Calculations on a tetragonal Zr$_2$Fe(101) slab (10.4 Å film) with r2SCAN meta-GGA (remark: doubtful: it includes the strain energy of another functional's geometry) yield a γ$_{surf}$ of 1.9 J m⁻².

Calculations on Ba$_2$ZnCdO$_2$Se$_2$ (Pm, #6) with HSE03 (remark: doubtful: it includes the strain energy of another functional's geometry) yield an energy of mixing ΔE$_{mix}$ (reference states: BaZnOSe and BaCdOSe, both in space group Pm) of 8.973 meV per atom.

Calculations on the neutral point defect Si$_{\mathrm{C}}$ in wurtzite carborundum (36-atom cell) with DFT (PBE) yield an average outward displacement of the defect's nearest neighbors of 0.252 Å and a maximum host-atom displacement of 0.269 Å.

With PBE+D3(BJ), we obtain for a 2D slab of TaSSe (P2$_1$/m, #11) (5 layers) a cleavage energy of 0.6 J m⁻².

Calculations on Sc2TaNbO8 (Immm) with DFT (PBEsol) yield a D$_{calc}$ of 5.764 g/cm3, a mean nearest-neighbour (NN) spacing of 1.992 Å, a lattice parameter a of 6.223 Å, a cell length b of 6.653 Å, a unit-cell edge length c of 6.843 Å and an average bond length from Ta to its 6 closest atoms of 1.994 Å.

With DFT (PBEsol), we obtain for an ordered Mg$_{0.8}$Zn$_{0.2}$O(010) slab (Immm, #71) (4.2 Å film) a mean nearest-neighbour (NN) spacing of 2.105 Å, an extent of the slab's atomic coordinates along the surface normal of 2.291 Å and a shortest interatomic distance of 2.100 Å.

With HSE06@PBE, we obtain for Zr$_3$Si$_3$N$_8$ (Pm, #6) a computed energy gap of 3.3 eV.

With DFT (PBE), we obtain for the (11-20) surface of WMoC (R3m) (7.5 Å film) a computed energy gap of 0.0 eV.

Calculations on the neutral point defect V$_{\mathrm{S}}$ (site 4 of 7) in ordered MoSe$_{0.25}$S$_{1.75}$ (Cm, #8) (24-atom cell) with PBE+D3(BJ) yield an average outward displacement of the defect's nearest neighbors of -0.029 Å and a maximum host-atom displacement of 0.042 Å.

With HSE06 hybrid DFT, we obtain for an In$_2$SbBi(11-20) slab (R3m, #160) (4.8 Å film) an ionisation energy of 4.9 eV.

With DFT (PBEsol), we obtain for the (11-20) face of dibarium nitride (Ba$_2$N) (R-3m, #166) (7.9 Å film) (remark: doubtful) a density of electronic states g(E) within roughly 0.2 eV on either side of the Fermi level of 0.388 states/eV per atom.

With PBE+D3(BJ), we obtain for the point defect Pb$_{\mathrm{Ga}}$ in InGaAlN$_3$ (P3m1, #156) (1 in 4) (remark: doubtful) a total spin magnetic moment of the cell of 0.123 μB and a largest single-site spin moment (m$_{max}$) of 0.019 μB.

Calculations on a FeB-type titanium monosilicide(001) slab (5.0 Å film) with DFT (PBE) yield a mean nearest-neighbour (NN) spacing of 2.472 Å, an extent of the slab's atomic coordinates along the surface normal of 4.354 Å and a shortest interatomic distance of 2.386 Å.

With PET-MAD-S 1.6+D3(BJ) (machine-learned potential), we obtain for a 2D slab of InGaSSe (P3m1, #156) (4 layers) a cleavage energy of 0.3 J m⁻².

With PBE+D3(BJ), we obtain for In$_8$Te$_2$Se$_3$S$_3$ (P3m1, #156) a heat of formation of -0.4 eV atom⁻¹.

Calculations on an InScZnO$_4$(11-20) slab (R3m, #160) (5.1 Å film) with r2SCAN meta-GGA yield an electron affinity of 3.4 eV.

Calculations on the neutral point defect V$_{\mathrm{Ge}}$ in WGeSi (I4mm, #107) (27-atom cell, from the pure elements) with DFT (PBEsol) yield an energy of formation of 2.2 eV.

Calculations on the (010) face of ditantalum pentoxide (Ta$_2$O$_5$) (Pmmn, #59) (19.5 Å film) with rev-vdW-DF2 yield a computed energy gap of 1.1 eV. Experimentally, bulk Ta2O5 (phase not stated) has a band gap of 4.2 eV (300 K).

With PBE+D3(BJ), we obtain for ZnCd3Se4 (I-42m) a cell volume per atom of 23 Å^3/atom.

Calculations on a 2D slab of diarsenic triselenide (As$_2$Se$_3$) (C2/m, #12) (1 layer) with DFT-LDA (remark: doubtful: it includes the strain energy of another functional's geometry) yield a heat of formation of 0.0 eV atom⁻¹.

Calculations on a L12 TiCo$_3$(111) slab (8.2 Å film) with SevenNet-l3i5 (machine-learned potential) yield a γ$_{surf}$ of 1.8 J m⁻².

Calculations on the point defect Ir$_{\mathrm{Rh}}$ in RhCo$_3$Si$_4$ (R3, #146) (under +1.6% of biaxial strain in the (0001) plane ({111} on the underlying cubic axes), 1 in 4) with DFT (PBEsol) (remark: doubtful: it includes the strain energy of another functional's geometry) yield a ΔE$_{sub}$ of 0.3 eV.

With DFT (PBEsol), we obtain for a 2D slab of Al$_3$BN$_4$ an electron affinity of 2.4 eV.

With optB88-vdW, we obtain for GaAl3Sb2As2 (Amm2) (remark: doubtful: it includes the strain energy of another functional's geometry) an energy of mixing ΔE$_{mix}$ (reference states: GaAl$_3$As$_4$ and GaAl$_3$Sb$_4$, both in space group Amm2) of 33.62 meV per atom.

Calculations on a 2D slab of V$_2$ClF$_2$Br$_3$ with WC (remark: doubtful: the cell and its end members may not have kept one structure) yield an E$_{mix}$ (reference: V$_2$Cl$_3$Br$_3$ and V$_2$F$_3$Br$_3$ sheets of the same type) of -11.20 meV per atom.

Calculations on Ta$_3$NbSi$_4$C$_8$ (P3m1, #156) with PET-MAD-S 1.6 (machine-learned potential) yield a heat of formation of -0.1 eV atom⁻¹.

Calculations on the (11-20) surface of CrCdSTe (P3m1) (3.8 Å film) with DFT (PBE) yield a total magnetic moment per atom of 1.0 μB per atom.

With r2SCAN meta-GGA, we obtain for the neutral point defect V$_{\mathrm{Ta}}$ in HfTa$_2$Si$_6$ (C222, #21) (36-atom cell) a density of electronic states g(E) within roughly 0.4 eV on either side of the Fermi level of 0.267 states/eV per atom.

With DFT (PBE), we obtain for the (100) surface of CuMnAs (P4/nmm) (5.3 Å film) (remark: not the ground state) a total magnetic moment per atom of 1.2 μB per atom.

Calculations on ordered BiI$_{0.5}$Br$_{0.5}$ (C2/m, #12) with PBE+D3(BJ) yield a heat of formation of -0.6 eV atom⁻¹.

Calculations on a neutral Pd interstitial in kotulskite (PdTe) (P63/mmc) (32-atom cell, Pd-rich) with DFT (PBEsol) yield an energy of formation of 0.7 eV.

Calculations on Zn$_2$Cd$_6$S$_3$Se$_5$ (Cm, #8) with r2SCAN meta-GGA (remark: doubtful: it includes the strain energy of another functional's geometry) yield a heat of formation of -0.8 eV atom⁻¹.